r2SCAN on HSE06 geometries run on m-ZrO₂, Sc–Ga defect pair (Sc_{Zr}–Ga_{Zr}), charge -1, spin 1/2, about C1 symmetry, nucleus: Zr with 7 O at 2.05 to 2.28 Å, 2.28 Å from the atom with the most spin (remark: this charge is never the stable one) finished: e²qQ/h (⁹¹Zr) = -36.8 MHz, net spin within the atom's Voronoi cell = -0.014 electrons
PBEsol on HSE06 geometries run on HfZrO₄ (Pc), substitutional Fe on the Hf site (Fe_{Hf}), polar orthorhombic phase, Hf and Zr in alternate (001) planes, charge +1, spin 5/2, about C1 symmetry, nucleus: Zr with 7 O at 2.03 to 2.25 Å, 3.31 Å from the atom with the most spin (remark: not checked against measurements; a lower, rearranged state exists; not a gapped ground state in this method) finished: e²qQ/h (⁹¹Zr) = 20.0 MHz